Calculated properties

Crystal	Symmetry	Case	expt.	Functional	Formation energy [eV/atom]
MnFeCl2F4	#113	-	-	r²SCAN+U	-2.1
NaMn3Nb4O12	#204	-	-	r2SCAN meta-GGA	-2.5
Sc2Ni2Hg	#65	-	-	r2SCAN meta-GGA	-0.5
η-Hf3N2	-	-	-	r2SCAN meta-GGA	-1.6
KYF4	#63	-	-	r2SCAN meta-GGA	-3.9
MgWO4	#186	-	MgWO4 (P2/c): formation enthalpy -1516 kJ/mol (298 K)	HSE06 hybrid DFT	-2.4
V3O6(AsO4)	#115	-	-	r²SCAN+rVV10	-2.2
Rb2NaAgTe2	#49	-	-	DFT (PBE)	-0.8
CrTi2O5	#63	-	-	DFT (PBE)	-2.6
LiCu2As2	#12	spin-restricted	-	r²SCAN+rVV10	-0.2
VMn2B3	#63	-	-	r2SCAN meta-GGA	-0.6
CaVP2Se6	#146	-	-	r²SCAN+rVV10	-0.8